Computed values

Slack's formula on r2SCAN's elastic constants predicts that In4AlN5 in Cm has a lattice thermal conductivity at room temperature from the Slack model of 3.5 W/mK.

Slack's formula on r2SCAN's elastic constants gives LiLa7Ta7IO32 in P1 a lattice thermal conductivity at room temperature from the Slack model of 2.3 W/mK.

Slack's formula on r2SCAN+U's elastic constants gives Cr8PaTiSn7As7O48 in C2 a lattice thermal conductivity at room temperature from the Slack model of 5.0 W/mK.

Slack's formula on r2SCAN's elastic constants predicts that AgBiCu15Ga8Al7Te32 in P-4 has a lattice thermal conductivity at room temperature from the Slack model of 0.6 W/mK.

Slack's formula on r2SCAN+rVV10's elastic constants predicts that Hg9Cd9Zn2Te4S16 in P-4 has a lattice thermal conductivity at room temperature from the Slack model of 0.2 W/mK.

Slack's formula on r2SCAN's elastic constants gives GaTaO4 in I41md a lattice thermal conductivity at room temperature from the Slack model of 12.1 W/mK.

Slack's formula on r2SCAN+U's elastic constants predicts that GeMo31O47N in P1 has a lattice thermal conductivity at room temperature from the Slack model of 1.0 W/mK.

Slack's formula on r2SCAN+rVV10's elastic constants gives beta-SrCN2 a lattice thermal conductivity at room temperature from the Slack model of 0.2 W/mK.